Simulation summary

CdAuCuGeS3Te [P1] by HSE06 (remark: doubtful: it includes the strain energy of another functional's geometry) -> ΔE_mix vs. Cm Cu2CdGeS3Te and Cm Au2CdGeS3Te 5.462 meV/atom